Computed values

Task: estimate the ωB97M-V//r2SCAN+rVV10 result for the reaction Hf* + Cl* + H2O(g) → Hf(OH)* + HCl(g) at a top Hf atom (originally bonded to 4 O and 3 Cl) on chlorinated m-HfO2(-111) with 9.2 Cl/nm² (A = 1.31 nm² per surface cell) (remark: not checked against measurements; a state may be metastable; includes the strain of a crowded layer; may include a rearrangement of the surface).
Answer: reaction energy of the ligand's uptake -1.12 eV

Q: What does r2SCAN + one-dimensional multiphonon theory with HSE06 coupling give for substitutional Bi on the In site in ZB InP (spin magnetic moments of 0 and 1 μB in charge states +2 and +1, respectively) (remark: other routes probably dominate; such values missed their lab check badly, and real capture can be far faster)?
A: The hole trapping cross-section at 300 K, direct multiphonon mechanism, trap charge +1 before capture is 4.2e-20 cm².

Q: What does r2SCAN-D4//ωB97X-D3(BJ) give for the metathesis reaction ZrCl4 + GeH4 → ZrHCl3 + GeH3Cl in the gas phase (remark: not checked against measurements)?
A: The ΔH of reaction at 298 K is 141.7 kJ/mol.

Q: What does PBEsol on rescaled r2SCAN geometries give for a free-standing 2.27 nm thick (110) film of RuSi (Pm-3m) (11 atomic layers, 300 K, current along [1-10]) (remark: not checked against measurements)?
A: The ballistic electrical conductance per unit transverse length is 13.3 G₀/nm, the conductance per unit cross-section in the ballistic limit is 0.454 ×10¹⁵ S/m², the ballistic conductance per unit area relative to bulk is 1.01 and the electrical conductivity normalized to the bulk value for the same constant relaxation time is 0.788.

Q: What does HSE give for Mg on Si's site next to interstitial O in beta-Si3N4 (P63/m) (charge -1, spin 1/2, about Cs symmetry, nucleus: N with 2 Si at 1.64 to 1.65 Å and 1 Mg at 1.91 Å, 3.89 Å from the atom with the most spin)?
A: The p-projected spin magnetization within the atom's PAW sphere is 0.008 electrons.

Q: What does HSE06 ΔSCF on r2SCAN geometries give for an O atom (of a hydroxyl; neighbours In at 2.15 Å (which has 5 O), In at 2.23 Å (5 O), In at 2.44 Å (6 O); H at 0.983 Å; 0.98 Å from the defect) at interstitial H (charge +1; as a hydroxyl; nearest metals In at 2.6 Å, In at 2.8 Å, In at 2.9 Å, In at 2.9 Å and In at 3.1 Å) in amorphous In-Zn mixed oxide with a molar In-to-Zn ratio of 5:1 (remark: a learned potential made the glass; without the cell's charged background, about 0.2 eV higher per unit of positive charge)?
A: The ΔBE(O 1s) relative to the O mean in the defect-free film is 1.79 eV.

Task: estimate the r2SCAN ΔSCF result for an O atom (bonded to 2 Hf at 2.15 to 2.17 Å and 3 Ti at 2.15 to 2.42 Å; 3.1 Å from the defect's centre; 1.4 Å outside the electrode's outer plane) at interstitial N (1.4 Å outside the electrode's outer plane) in a stack of TiN(111)/m-HfO2(001)/TiN(111) stack (remark: atoms' shifts narrowly missed their lab check; one small model of the interface; the shift's zero is unsure by a few tenths of an eV).
Answer: O 1s core-level shift relative to the mean binding energy 3 to 5.5 Å from the metal in defect-free monoclinic HfO2(001) 0.30 eV

Q: What does CCSD(T)//ωB97X-D3(BJ) give for the gas-phase ligand exchange Co(CH2CHCH2)(CO)3 + Al(CH3)3 → Co(CH3)(CO)3 + Al(CH2CHCH2)(CH3)2 (remark: not checked against measurements; a large T1 diagnostic)?
A: The ΔH of reaction at 298 K is 132.1 kJ/mol.